| Formula | Space group | Theory | Formation energy [eV/atom] |
|---|---|---|---|
| Sn3Ba2O8 | C2/m | r2SCAN meta-GGA | -2.28 |
| Li2Ge4S9 | Imm2 | r²SCAN+D4 | -0.63 |
| Ge2AsSe | R-3m | r2SCAN meta-GGA | 0.04 |
| Fe2YLuLi2H12 | P-4m2 | r2SCAN meta-GGA | -0.40 |
| Cs3VTe4 | Pnma | r²SCAN+rVV10 | -0.99 |
| RuAsTe | P21/c | r²SCAN+rVV10 | -0.36 |
| NiBa4P2 | I-42d | r2SCAN meta-GGA | -0.78 |
| RuSiSe | P21/c | r²SCAN+rVV10 | -0.43 |
| HfB2O5 | I4_1/amd | r2SCAN meta-GGA | -2.95 |
| Ti (titanium) | R-3m | r²SCAN+D4 | 0.06 |
| Al3RuMn | P3m1 | r2SCAN meta-GGA | -0.41 |
| BiZnSb | P4_12_12 | r2SCAN meta-GGA | 0.00 |
| Ta3CuO8 | P2_1/c | r2SCAN meta-GGA | -2.75 |
| SnNiCu2O4 | P2/m | r²SCAN+U | -1.24 |
| AlSi2C2N | P6_3mc | r2SCAN meta-GGA | -0.71 |
| MnFeP4 | P2/m | r2SCAN meta-GGA | -0.40 |